Crystal	Symmetry	Functional	Remark	Energy relative to the P4/mmm phase [meV atom⁻¹]
RhPt	R3̄m	GGA-PBEsol	doubtful	9.83
Nb₃Ru	Fm3̄m	rSCAN	doubtful: it includes the strain energy of another functional's geometry	12.13
Pt2CuAl	Fm-3m	PET-OMAD-S (machine-learned potential)	-	42.07
TaPt	Cmcm	LDA	doubtful: it includes the strain energy of another functional's geometry	111.5
B2 TiAl	Pm3̄m	HSE06	doubtful: it includes the strain energy of another functional's geometry	138.5
ordered SrS₀.₅Se₀.₅	R3̄m	PET-OMAD-S (machine-learned potential)	-	-8.33
TiGa	Pnma	GGA-PBEsol	-	48.47
Sr2SeTe	R3m	r²SCAN	-	53.16